DFT results

monoclinic lithium calcium gadolinium selenide (LiCaGdSe$_{3}$) (C2/m) / r2SCAN / average Li Bader charge 0.89 e / average Ca Bader charge 1.53 e / average Gd Bader charge 1.85 e / average Se Bader charge -1.43 e
MgZnMn4S8 (C2/m) / HSE06 / calculated minimum vertical gap between the valence and conduction bands 0.72 eV